DFT results

DFT-PBEsol gives the (0001) surface of CaPd3Au2 [R-3m] (7.0 Å film) a work function of 3.81 eV.
DFT-PBEsol predicts that Hf3N [R-3c] has a density of states within about 0.4 eV of the Fermi level of 0.652 states/eV per atom.
SevenNet-l3i5 (machine-learned potential) predicts that the H_i^0 defect in FeNi6Zn [P4/mmm] (32-atom cell, from the pure elements) has a formation energy of 0.05 eV.
vdW-DF3-opt2 predicts that a neutral Pd vacancy (site 1 of 2) in Pd2Ni12Ge7 [P-6] (42-atom cell) has a density of states within about 0.4 eV of the Fermi level of 0.452 states/eV per atom.